- Bi diffusion in bulk fcc Ir: DFT (PBEsol) (remark: the same calculation in r2SCAN missed its lab check) migration energy of the Bi–vacancy pair on Ir sites 2.85 eV